Computed values

Task: estimate the r2SCAN ΔSCF result for an O atom (neighbours Ga at 1.84 Å (which has 4 O), In at 2.02 Å (4 O), In at 2.08 Å (5 O); 2.44 Å from the defect) at an O vacancy holding one H (charge +1; as H on metal; the missing O was bonded to 3 In and 1 Ga; nearest metals In at 2.3 Å, In at 2.4 Å, Ga at 2.4 Å, In at 2.5 Å and Ga at 2.8 Å) in amorphous indium gallium zinc oxide with an atomic ratio of In:Ga:Zn = 2:3:1 (remark: not checked against measurements; a learned potential made the glass; without the cell's charged background, about 0.2 eV higher per unit of positive charge).
Answer: O 1s chemical shift in binding energy, referenced to the average of all O sites in the defect-free film 0.52 eV

Q: What does PBEsol + Kubo-Greenwood give for randomly placed Si atoms on Al sites in RhAl (space group Pm-3m) (2.8 per 100 lattice sites, or 6% of the Al sites, atoms at rest, averaged over directions) (remark: the extrapolation to zero broadening is over 20% unsure)?
A: The residual resistivity ρ0 is 5.3 micro-ohm cm and the concentration-normalised residual resistivity of the defects is 1.9 μΩ cm per % of sites.

Task: estimate the RPBE//r2SCAN+rVV10 result for initially unpassivated iridium (100) surface with oxygen adsorbed to an areal density of 13.6 atoms/nm² (1.18 nm² cell) (remark: r2SCAN+rVV10 missed its lab check on level shifts).
Answer: vacuum level relative to the Fermi level 7.08 eV and change in surface work function compared with the surface before modification 1.68 eV

Q: What does CCSD(T)//ωB97X-D3(BJ) give for gaseous HfF4(PH3) (name: tetrafluoro(phosphine)hafnium) (remark: not checked against measurements)?
A: The ionization energy without geometry relaxation is 11.81 eV, the adiabatic ionization energy (AIE) with the cation as a loose complex of fragments is 9.81 eV, the electron affinity E(optimized neutral) − E(optimized anion) is 0.18 eV and the vertical detachment energy of the anion is 1.26 eV.

Task: estimate the DFT (r2SCAN) result for AlAs (space group F-43m) (in compression along [100], other stresses relaxed).
Answer: compressive load per unit instantaneous area at 24% axial shortening 9.93 GPa, compressive load per unit instantaneous area at 26% axial shortening 10.1 GPa, compressive load per unit instantaneous area at 28% axial shortening 10.2 GPa and compressive load per unit instantaneous area at 30% axial shortening 10.3 GPa

Task: estimate the PBEsol on r2SCAN+rVV10 geometries result for an unsupported 6-cation-layer slab model of the (111) surface of cubic fluorite CeO2 (Fm-3m) (1×2 cell, bare, doped with 1 Zr for Ce per 102 Å² cell, dopants in the outermost cation layer) (remark: the same calculation in r2SCAN+rVV10 missed its lab check).
Answer: segregation energy from the film's middle (negative if favorable) 0.162 eV per Zr

Q: What does LAK ΔSCF on r2SCAN geometries give for an O atom (neighbours Ga at 1.91 Å (which has 4 O), Ga at 2.03 Å (5 O), In at 2.31 Å (6 O), In at 2.34 Å (5 O); 2.53 Å from the defect) at an O vacancy holding one H (charge +1; as H on metal; the missing O was bonded to 3 In and 1 Ga; nearest metals In at 2.0 Å, In at 2.1 Å, Ga at 2.1 Å, In at 2.7 Å and Ga at 3.7 Å) in a-In-Ga-O (cation ratio In:Ga = 3:1) (remark: not checked against measurements; a learned potential made the glass; without the cell's charged background, about 0.2 eV higher per unit of positive charge)?
A: The O 1s chemical shift in binding energy, referenced to the average of all O sites in the defect-free film is 0.54 eV.

Q: What does hybrid DFT (HSE06) give for a near-interface Ga dangling bond (3 × N back bonds) with NH2 added, SiO2 on polar GaN faces (0.6 Å into the GaN from interface 1, the Ga face, (0001), of GaN against SiO2) (remark: one site in one model; the site was built around H, so may be tight; a lower structure may be missing; the passivant also bonds to other atoms; its depth differs with its charge; not checked against measurements)?
A: The binding energy (positive if bound) relative to a free NH2 radical, charge +1 before and after is 1.01 eV, the binding energy (positive if bound) relative to a free NH2 radical, charge 0 before and after is 3.73 eV, the Eb(NH2) relative to the isolated NH2 radical, Eb > 0 if bound, EF = EV of GaN is 2.13 eV, the passivation energy relative to a free NH2 radical (positive for binding), mid-gap Fermi level in GaN is 2.41 eV and the binding energy of NH2 (positive for bound) referenced to the free NH2 radical, EF at the conduction-band minimum of GaN is 3.73 eV.